Computed values

According to rev-vdW-DF2, solid Co(C6H10O)(C5H5) (C6H10O has SMILES C=CCOCC=C) (molecular crystal, space group P21/c, Z = 4 in the primitive cell) has a mean Co-C bond length of 2.054 Å, an intermolecular d_min(C···H) of 2.58 Å, an intermolecular d_min(O···H) of 2.46 Å, a shortest intermolecular d(H···H) of 2.21 Å and an intermolecular d_min(Co···C) of 4.06 Å.